| formula | system | method | remark | (+1/-1) transition level below the conduction band [eV] | (+1/-1) transition level above the valence band [eV] |
|---|---|---|---|---|---|
| N_O in a-InGaZnO4 (cooling rate 270 K/ps) | at an O site originally bonded to Ga at 1.84 Å, Zn at 1.98 Å, Zn at 2.15 Å, In at 2.20 Å | HISS | a learned potential made the glass; not checked against measurements, and a related check on crystals missed; one site in one model | 1.65 | 1.77 |